Calculations on decomposition of surface-bound cyclo[C(C(C)(CH3))CHCC(C)CHCH] to adsorbed cyclo[C(C(C)(CH2))CHCC(C)CHCH] and adsorbed H over Ru(10-11) with harmonic transition-state theory on rev-vdW-DF2 (remark: this method missed its lab check on barriers) yield a log10 of the forward rate constant in s⁻¹ (200 °C) of 6.0, a log10 of the forward rate constant in s⁻¹ (300 °C) of 7.2, a log10 of the forward rate constant in s⁻¹ (400 °C) of 8.1 and a log10 of the backward rate constant in s⁻¹ (300 °C, per site at unit coverages) of 6.6.
Calculations on Ir(CH2CHCH2)2* + O* -> Ir(CH2CHCH2)(CH2CHCH)* + OH* on Ir (111) with harmonic transition-state theory on optB88-vdW//rev-vdW-DF2 (remark: the same calculation in rev-vdW-DF2 missed its lab check on barriers; the barrier may be far too high, as the path may not begin at the reactant's lowest pose) yield a log10 of the forward rate constant in s⁻¹ (200 °C, per site at unit coverages) of 0.1, a log10 of the forward rate constant in s⁻¹ (300 °C, per site at unit coverages) of 2.4, a log10 of the forward rate constant in s⁻¹ (400 °C, per site at unit coverages) of 4.0 and a log10 of the backward rate constant in s⁻¹ (300 °C, per site at unit coverages) of 1.9.
Calculations on RhCl(ad) + H(ad) → Rh(ad) + HCl(ad) on Rh(111) with harmonic transition-state theory on optB88-vdW//rev-vdW-DF2 (remark: the same calculation in rev-vdW-DF2 missed its lab check on barriers; only an estimate, as no saddle converged) yield a log10 of the forward rate constant in s⁻¹ (200 °C, per site at unit coverages) of -2.1, a log10 of the forward rate constant in s⁻¹ (300 °C, per site at unit coverages) of 0.7, a log10 of the forward rate constant in s⁻¹ (400 °C, per site at unit coverages) of 2.6 and a log10 of the backward rate constant in s⁻¹ (300 °C, per site at unit coverages) of 11.9.
Calculations on MoF5_ads + AlH3_ads → AlH3F_ads + MoF4_ads over Mo(110) with harmonic transition-state theory on rev-vdW-DF2 (remark: this method missed its lab check on barriers; a reactant or product has no intact minimum; further bonds break past the saddle) yield a log10 of the forward rate constant in s⁻¹ (200 °C, per site at unit coverages) of 4.8, a log10 of the forward rate constant in s⁻¹ (300 °C, per site at unit coverages) of 6.2 and a log10 of the forward rate constant in s⁻¹ (400 °C, per site at unit coverages) of 7.2.
Calculations on Mo(NH2)(CO)2* dissociation to Mo(CO)2* + NH2* on β-Mo2N(001) (Mo/N termination) with harmonic transition-state theory on RPBE//rev-vdW-DF2 (remark: the surface itself rearranges) yield a log10 of the forward rate constant in s⁻¹ (200 °C) of -5.3, a log10 of the forward rate constant in s⁻¹ (300 °C) of -2.1, a log10 of the forward rate constant in s⁻¹ (400 °C) of 0.1 and a log10 of the backward rate constant in s⁻¹ (300 °C, per site at unit coverages) of 2.7.
Calculations on the elementary step CCN* → C2* + N* at the Al/Ni-terminated (110) surface of NiAl with harmonic transition-state theory on optB88-vdW//rev-vdW-DF2 (remark: the same calculation in rev-vdW-DF2 missed its lab check on barriers) yield a log10 of the forward rate constant in s⁻¹ (200 °C) of -8.2, a log10 of the forward rate constant in s⁻¹ (300 °C) of -4.7, a log10 of the forward rate constant in s⁻¹ (400 °C) of -2.2 and a log10 of the backward rate constant in s⁻¹ (300 °C, per site at unit coverages) of -6.6.
With harmonic transition-state theory on RPBE//rev-vdW-DF2, we obtain for the elementary step SiICH3* + * → CH3* + SiI* on tetragonal MoSi2(112) with Si termination (remark: the surface itself rearranges) a log10 of the forward rate constant in s⁻¹ (200 °C) of -0.3, a log10 of the forward rate constant in s⁻¹ (300 °C) of 2.0, a log10 of the forward rate constant in s⁻¹ (400 °C) of 3.6 and a log10 of the backward rate constant in s⁻¹ (300 °C, per site at unit coverages) of -0.9.